crystal	space group	case	functional	Ir Mössbauer shift δ (w.r.t. Ir metal) [mm/s]
Ga5Ir2La	Immm	iridium-193 Mössbauer spectra	r2SCAN	0.52